Computed values

With r²SCAN+D3(BJ), we obtain for W₄Se₅Te₃ (space group Cm) (ε_[010] = +3.6%, uniaxial) a volume of 23.0 Å³/atom. Calculations on InAsS₄ (space group I4̄) with DFT-r2SCAN yield a volume of 26.3 Å³/atom.